Calculations on Ru(dmpd)2 adsorbed on Ru(10-15) precovered with 5.9 O per nm² (1.69 nm² cell, dmpd: 2,4-dimethylpentadienyl) with rev-vdW-DF2 (remark: the layer rearranges into a higher form than its reference, and a lower one may exist; the search may have missed a lower arrangement of the layer) yield a shortest Ru-Ru bond length at the adsorbate/surface interface of 2.65 angstrom, a shortest adsorbate-to-substrate H–Ru bond distance of 1.96 angstrom, a shortest adsorbate-to-substrate C–Ru bond distance of 2.15 angstrom, a max. Ru-C bond length (adsorbate) of 2.33 angstrom and a maximum C-C bond length within the adsorbate of 1.52 angstrom.
With RPBE on r2SCAN geometries, we obtain for Cu diffusion via vacancies in Al2Au (Fm-3m, no. 225) (on Al's site, paired with a vacancy of Al) (remark: not checked against measurements; an upper bound; activation energies built on it missed their lab check) an E_m (3D) of 0.88 eV and a maximum saddle-point energy of the dopant-moving jumps, with the lowest dopant–vacancy pair as zero of 0.54 eV.
Calculations on the band of the antisymmetric deformation of CH3 bonded to C (mixed with the scissor of CH2 bonded to C and N; 4 modes per cell) at the reacting site after the step O-SiMe3* + SiH2(NEt2)2 → O-SiH2(NEt2)* + SiMe3(NEt2) (earlier: SiMe3(NMe2) binds at O-H and loses NMe2 as HNMe2) on α-cristobalite SiO2(101) slab bearing 4.9 single silanols (≡Si-OH) per square nanometer of surface (1.6 nm² cell) with rev-vdW-DF2 (remark: not checked against measurements; the product may have lower forms) yield an out-of-plane IR intensity per cell of 5.2 km/mol.
With r2SCAN on r2SCAN+rVV10 geometries, we obtain for the reaction Se-Se + HCl → Se-Cl + H-Se of one molecule with one Se-Se bond in non-crystalline As2Se3 (lowest found in a search over such bonds) (remark: barely checked against measurements; a learned potential made the glass; probably about 0.2 eV too low, to judge by coupled cluster on molecules) an E(TS) − E(free molecule) − E(empty glass) of 0.97 eV.
With HISS, we obtain for As on the Ga site near the interface of Al2O3 on As-terminated In0.5Ga0.5As(001) (5.4 Å into the In0.5Ga0.5As from interface 2, the lower As-terminated (001) face of In0.5Ga0.5As against Al2O3, at a site bonded to 4 As, Fermi level at the VBM of In0.5Ga0.5As, against grey As and α-Ga) (remark: one site in one model; a hybrid's energy for a metal is a doubtful reference; not checked against measurements) an E^f (q = +2) of 1.65 eV, an E^f (q = +1) of 1.82 eV, an E^f (q = 0) of 2.27 eV and an E^f (q = -1) of 3.47 eV.
With HSE06 ΔSCF, we obtain for a Si atom (bonded to 3 C at 1.87 to 1.98 Å; 1.9 Å from the defect's centre; 3.1 Å into the 4H-SiC from the interface at the Si face (0001) of 4H-SiC) at a C vacancy (charge 0; 1.3 Å into the 4H-SiC from the interface at the Si face (0001) of 4H-SiC) in a stack of SiO2 on 4H-SiC(0001) and (000-1) (remark: atoms' shifts narrowly missed their lab check; one small model of the interface; atoms move off their sites; the frozen core made Si's shifts 12% too large in test molecules) a Si 2p core-level shift relative to the mean binding energy inside defect-free 4H-SiC of -0.51 eV.
With HSE06-D3(BJ)//r2SCAN+rVV10, we obtain for the etch step NF3(g) → F (on 2 Zr) + NF2 (near the surface, with no covalent bond to it) (NF3 breaking its N-F bond) on clean monoclinic ZrO2(001) surface (1.07 nm² cell) (remark: not checked against measurements; the surface is metastable, as it has a lower form) a reaction barrier with respect to the adsorbed reactant of 0.51 eV, an E_TS − E_separated reactants of 0.28 eV, a reverse reaction barrier of 1.28 eV and an overall barrier (largest rise from any state to a later one) of 0.51 eV.
With optB88-vdW//rev-vdW-DF2, we obtain for the reaction cyclo[C(CH3)(CHC(CH3)(O))OSi]* → SiC(CH3)(CHC(CH3)(O))(O)* on Rh(100) (remark: not checked against measurements) a reaction energy with each species adsorbed separately of 1.79 eV.